Formula & System & Functional & Remark & Formation energy, charge state +1 [eV] \\
\hline
extra Na atom at an interstitial site near the SiO$_2$/Si$_3$N$_4$ interface & 4.8 Å into the amorphous Si3N4 from interface 2, bonded to 1 H + 3 N at charge +1, Fermi level at the VBM of amorphous Si3N4, against bcc Na & r2SCAN & one site in one model; not checked against measurements & -3.16 \\